DFT results

| formula | space group | system | theory | remark | ε(−2/−1) − Ev [eV] | Ec − ε(−2/−1) [eV] | ε(−3/−2) − Ev [eV] | Ec − ε(−3/−2) [eV] |
|---|---|---|---|---|---|---|---|---|
| B-Nb2O5 | C2/c | Ni on Nb's site | r2SCAN with HSE06 band edges | less sure for a partly filled d or f shell; a charge may not be stable; the host's gap is unsure; this method missed its lab check | 1.79 | 2.27 | 1.97 | 2.09 |